Simulation summary

MACE-MPA-0 (machine-learned potential) run on HfRh2Fe (P4/mmm) (remark: not the ground state) finished: shear modulus (VRH average) = 75.96 GPa, Hill Young's modulus E_H = 202.7 GPa, elastic modulus C11 = 270.6 GPa, elastic modulus C12 = 153.3 GPa, elastic modulus C13 = 181.8 GPa, elastic modulus C33 = 259.8 GPa
rVV10 run on YClBr2 (C2/m) finished: enthalpy of formation = -2.28 eV/atom
BEEF-vdW run on Sc2PdAg (P4/mmm) finished: enthalpy of formation = -0.54 eV/atom
PBEsol run on Ba2Mg2As2O (I4/mmm) finished: enthalpy of formation = -1.47 eV/atom
r²SCAN run on IrSiTe (P2_1/c) finished: orientationally averaged effective hole mass (harmonic average) = 0.359 m_e
AM05 run on CsCl-type CoSi (Pm-3m) (remark: doubtful: it includes the strain energy of another functional's geometry) finished: total-energy difference E − E_P213 = 205.5 meV atom⁻¹
PET-MAD-S 1.6 (machine-learned potential) run on KHSe (Ama2) (remark: doubtful: it relaxed to a cell whose proportions differ from the given one's by over 8%) finished: enthalpy of formation = -0.74 eV/atom [observed: KHSe (R-3m): formation enthalpy -150 kJ/mol]
r²SCAN+D4 run on K6Au4BrCl (I4/mmm) (remark: doubtful) finished: one-third of the trace of the high-frequency dielectric tensor = 4.808, orientationally averaged refractive index in the long-wavelength limit = 2.193
r²SCAN+SOC run on Ga3SbN3As (P3m1) finished: enthalpy of formation = -0.32 eV/atom
PBEsol run on ordered ScGa0.5Al1.5 (Pmm2) finished: electronic DOS in a window of about ±0.2 eV centered on the Fermi energy = 0.374 states/eV per atom, shear modulus (VRH average) = 69.47 GPa, Hill Young's modulus E_H = 165.7 GPa, direction-averaged Drude plasma frequency = 4.440 eV, bulk resistivity × MFP, directional mean = 15.99 10⁻¹⁶ Ω m², ν_H = 0.192
PBEsol run on Mg2CdZnO4 (P4mm), under biaxial strain of -1.5% in the (001) plane finished: V/N = 10.6 Å^3/atom
PET-OMat-S (machine-learned potential) run on chalcopyrite ZnGeP2 finished: enthalpy of formation = -0.23 eV/atom [observed: formation enthalpy -96.7 kJ/mol]
HSE12 run on CsClI6 (R-3m) finished: calculated direct band gap = 2.418 eV
PBEsol run on Cu2InGaSe2Te2 (C2), under biaxial strain of +1.5% in the (001) plane finished: minimum optical phonon frequency ω_min at the Γ point (imaginary modes negative) = 54.82 1/cm
WC run on KGeO6I (P312) finished: minimum optical phonon frequency ω_min at the Γ point (imaginary modes negative) = 105.6 1/cm
r²SCAN run on Ag2HgSiSe3Te (Cm) finished: calculated direct band gap = 0.343 eV